Be on Ta's site in amorphous TaB2, mean over sites by r²SCAN (remark: not checked against measurements; a learned potential made the glass; some hops end in hardly any well; some hops differ from the host atom's; only 2 sites gave a value; sites were chosen for an easy hop of the host's atom) => activation energy of the vacancy hop relative to Ta's own (barrier difference less binding) -0.85 eV
B at an Ta site in a-Ni₅₀Ta₅₀, mean value over the sites sampled by RPBE on r2SCAN geometries (remark: the same calculation in r2SCAN missed its lab check; a learned potential made the glass; some hops differ from the host atom's; only 1 site gave a value; sites were chosen for an easy hop of the host's atom) => activation energy of the vacancy hop relative to Ta's own (barrier difference less binding) 0.78 eV